First-principles data

r2SCAN + defect scattering theory gives oxygen at an interstitial site paired with a vacant aluminum site in Al₃Pd₂ in P3̄m1, #164 (vacancy on the 2d Al site) (remark: not checked against measurements; only metastable, as the same atoms are lower as a pair) an orientationally averaged specific residual resistivity (dilute limit) of 27.1 μΩ cm per at.%, a dilute-limit defect resistivity per at.% for current along a of 22.6 μΩ cm per at.% and a c-axis residual resistivity per atomic percent in the dilute limit of 36.1 μΩ cm per at.%.
RPBE + defect scattering theory gives nitrogen at an interstitial site paired with a vacant aluminum site in AlPt in P2₁3, #198 (remark: not checked against measurements; only the initial slope, as a whole at.% may add far less; spin-orbit coupling would change it; only metastable, as the same atoms are lower as a pair; another form has nearly the same energy) a dρ_0/dc (c → 0) of 114 μΩ cm per at.%.
r2SCAN + defect scattering theory predicts that one extra Al atom in Al₃Ni₅ in Cmmm, #65 (having taken the site of one Ni, which it pushed off, with the a axis shorter than b) (remark: not checked against measurements; less reliable, as a host atom has left its site; may depend on the cell's size) has an orientationally averaged specific residual resistivity (dilute limit) of 48.1 μΩ cm per at.%, a dilute-limit defect resistivity per at.% for current along a of 36.0 μΩ cm per at.%, a b-axis residual resistivity per atomic percent in the dilute limit of 71.3 μΩ cm per at.% and a c-axis residual resistivity per atomic percent in the dilute limit of 36.9 μΩ cm per at.%.
PBEsol + defect scattering theory predicts that nitrogen at an interstitial site paired with a vacant ruthenium site in AlRu in Pm3̄m, #221 (remark: not checked against measurements) has a dρ_0/dc (c → 0) of 10.1 μΩ cm per at.%.